{"compound": "a-InGaZnO₄", "system": "Ga atom (bonded to 5 O; to 4 O without the defect; 3.93 Å from the defect) at interstitial H (charge -1; as a hydroxyl; nearest metals Zn at 2.2 Å, Ga at 2.4 Å, Ga at 2.6 Å, In at 2.7 Å and Ga at 3.1 Å)", "method": "LAK on r²SCAN geometries", "remark": "such values missed their lab check; a learned potential made the glass; the structure isn't a minimum in HSE06; metals trap two of the electrons, and in HSE06 such forms are almost never as stable as charge +1; includes a lasting rearrangement of the glass", "C_Q (e²qQ/h) of ⁷¹Ga [MHz]": -12.0}